r2SCAN-D4//PBE0-D3(BJ) predicts that the gas-phase reaction PdCp2 + H2O → PdCp(OH) + CpH (remark: not checked against measurements; the saddle lies below the separated products; a ground state's spin is unsure; the barrier from the reactants' complex may be much higher) has a one-step enthalpic barrier at 298 K, measured from the isolated reactants of 91.6 kJ/mol. CCSD(T)//PBE0-D3(BJ) gives the gas-phase reaction cyclo[CH2CH2CH2CHCH] → CpH + H2 (remark: the same calculation in ωB97M-V missed its lab check on main-group barriers) an Eyring activation enthalpy at 298 K (single step) of 243.8 kJ/mol. r2SCAN-D4//ωB97X-D3(BJ) gives the gas-phase ligand exchange MoF6 + SiCl4 → MoClF5 + SiCl3F (remark: not checked against measurements) an activation enthalpy ΔH‡ at 298 K for the singlet pathway from isolated reactants of 112.6 kJ/mol. CCSD(T)//PBE0-D3(BJ) gives the gas-phase reaction HCOOH → CO2 + H2 (remark: the same calculation in ωB97M-V missed its lab check on main-group barriers) an Eyring activation enthalpy at 298 K (single step) of 290.8 kJ/mol. r2SCAN-D4//PBE0-D3(BJ) predicts that the gas-phase reaction Zr(N(CH3)2)4 → ZrH(N(CH3)2)3 + CH3NCH2 (remark: the same calculation in ωB97M-V missed its lab check on main-group barriers; the saddle lies below the separated products) has an Eyring activation enthalpy at 298 K (single step) of 169.5 kJ/mol. ωB97M(2)//PBE0-D3(BJ) predicts that the gas-phase reaction GeH3(hmds) → GeH2 + SiMe3(NHSiMe3) (hmds: bis(trimethylsilyl)amido) (remark: not checked against measurements) has a one-step enthalpy of the transition state relative to the reactants at 298 K of 229.8 kJ/mol. r2SCAN-D4//PBE0-D3(BJ) gives the gas-phase reaction Cr(iPr-amd)3 + H2O → Cr(OH)(iPr-amd)2 + HiPr-amd (iPr-amd: N,N'-diisopropylacetamidinato) (remark: not checked against measurements; the saddle lies below the separated products; the barrier from the reactants' complex may be much higher) a one-step enthalpic barrier at 298 K, measured from the isolated reactants of 52.6 kJ/mol. ωB97M-V//ωB97X-D3(BJ) gives the gas-phase silylation TiBr4 + Si2Cl6 → Ti(SiCl3)Br3 + SiBrCl3 (remark: not checked against measurements) an activation enthalpy ΔH‡ at 298 K for the singlet pathway from isolated reactants of 220.9 kJ/mol. ωB97M-V//ωB97X-D3(BJ) predicts that the gas-phase reaction HfI4 + Si(CH3)(OSiH3)3 → Hf(CH3)I3 + SiI(OSiH3)3 (second reactant: a molecular model of a methyl; surface modeled: a low-k organosilicate) (remark: not checked against measurements; another of the model's groups binds in the highest saddle, which may lie too low) has an activation enthalpy ΔH‡ at 298 K for the singlet pathway from isolated reactants of 126.0 kJ/mol. PW6B95-D3(BJ)//ωB97X-D3(BJ) predicts that the gas-phase ligand exchange Rh(CH2CHCH2)3 + SiH2Cl2 → RhH(CH2CHCH2)2 + SiHCl2CH2CHCH2 (remark: not checked against measurements; part of the path wasn't followed, so the barrier may be higher) has an activation enthalpy ΔH‡ at 298 K for the singlet pathway from isolated reactants of 70.2 kJ/mol. CCSD(T)//ωB97X-D3(BJ) gives the gas-phase oxidative addition CuCl + NH3 → CuH(NH2)Cl (remark: the same calculation in ωB97M-V missed its lab check on activation energies; its basis overbinds saddles with such heavy atoms, so the barrier is probably too low) a ΔH‡(298 K) relative to separated reactants on the triplet surface of 269.0 kJ/mol. ωB97M-V//PBE0-D3(BJ) gives the gas-phase reaction Sn(NEt2)2 → SnH(NEt2) + EtN=CHMe (remark: not checked against measurements) a one-step enthalpy of the transition state relative to the reactants at 298 K of 116.8 kJ/mol, a Gibbs free energy of activation at 298 K and 1 bar (one step) of 119 kJ/mol, a Gibbs free energy of activation at 500 K and 1 bar (one step) of 119 kJ/mol and a Gibbs free energy of activation at 700 K and 1 bar (one step) of 119 kJ/mol.